DFT results

formula & symmetry & theory & computed E$_{g}$ [eV] \\
\hline
CuSc$_{2}$Te$_{2}$F$_{4}$ & C2/m & r2SCAN+rVV10 & 0.00 \\